Within HSE06, Ba₂GdCu₃O₆ [P4/mmm] (remark: with a line 84% as strong at 574 cm⁻¹) is found to have a ν of the strongest IR band at the HSE06 level of 336 cm-1.

ZrVO₄ [P2/c] was studied in HSE06 (remark: with a line 84% as strong at 443 cm⁻¹), where its ν of the strongest IR band at the HSE06 level equals 612 cm-1.

MgAl₂GeN₄ [I-42m] was studied in HSE06, where its ν of the strongest IR band at the HSE06 level equals 650 cm-1, its HSE06 IIR of the most intense line equals 4198 km/mol per formula unit, its total IR intensity per unit volume (HSE06) equals 87.37 km/mol per Å³, its fraction of the total IR intensity in the strongest line (HSE06) equals 55 % and its highest Γ-point phonon frequency without LO–TO splitting (HSE06) equals 751 cm-1.

AgCrF6 [P-1] was studied in HSE06 (remark: relaxed again to a b axis 6% longer than its try's, with a line 90% as strong at 500 cm⁻¹), where its ν of the strongest IR band at the HSE06 level equals 522 cm-1.

Within HSE06, Y₃CrO₆ [R-3] (remark: with a line 87% as strong at 365 cm⁻¹) is found to have a ν of the strongest IR band at the HSE06 level of 448 cm-1.

CeCr(BO3)2 [R-3] was studied in HSE06, where its ν of the strongest IR band at the HSE06 level equals 1243 cm-1, its HSE06 IIR of the most intense line equals 5913 km/mol per formula unit, its total IR intensity per unit volume (HSE06) equals 87.73 km/mol per Å³, its fraction of the total IR intensity in the strongest line (HSE06) equals 62 % and its highest Γ-point phonon frequency without LO–TO splitting (HSE06) equals 1270 cm-1.